Pt<sub>2</sub>STe, freestanding sheet, bilayer, 180° twist, S on top of Te
functional: PBE+D3(BJ)
lattice constant a: 3.784 Å
mean distance to the nearest neighbour: 2.470 Å
height between the outermost atoms: 10.59 Å
spacing of the two layers' centres: 6.710 Å

AsCo<sub>2</sub>Mn<sub>2</sub>Sb [P-4m2], periodic 1/1 multilayer
functional: optB86b-vdW
remark: doubtful: it includes the strain energy of another functional's geometry
formation energy: -0.1 eV per atom

As<sub>2</sub>FeGaO<sub>6</sub> [R3m]
functional: HSE03
remark: not the ground state
magnetic moment: 0.5 μB per atom

CaZrIr4 [Pmma], 2 + 2 superlattice
functional: PET-OMAD-S (machine-learned potential)
volume: 17 Å³ per atom

C<sub>2</sub>Hf<sub>3</sub>N<sub>2</sub>Zr<sub>3</sub> [R32], periodic 1/1 multilayer
functional: DFT-PBEsol
volume: 14 Å³ per atom

Ge<sub>3</sub>S<sub>2</sub>Se<sub>2</sub>Sn [Pm]
functional: SCAN
remark: doubtful: it includes the strain energy of another functional's geometry
formation energy: -0.3 eV per atom

AsNbPTa [Cm], periodic 1/1 multilayer
functional: SevenNet-0 (machine-learned potential)
volume: 17 Å³ per atom

Sb<sub>2</sub>Te<sub>3</sub>, freestanding sheet
functional: PBE+D3(BJ)
electron affinity: 4.1 eV

HgAs2 [I4122]
functional: PET-OMAD-S (machine-learned potential)
bulk modulus: 39 GPa

AlAs<sub>4</sub>Ga<sub>2</sub>Sc [Pm], periodic 1/1 multilayer
functional: DFT (LDA)
electron effective mass: 0.05 electron masses

MnFeCo6 [Pmm2], 1 + 1 superlattice
functional: DFT-PBE
remark: doubtful
density: 8.859 g/cm³
mean distance to the nearest neighbour: 2.465 Å
lattice constant a: 2.490 Å
lattice constant b: 4.024 Å
lattice constant c: 8.689 Å
mean distance from Fe to its 12 nearest neighbours: 2.495 Å

PtSeTe [P3m1]
functional: DFT-PBE
remark: doubtful: it includes the strain energy of another functional's geometry
formation energy: -0.3 eV per atom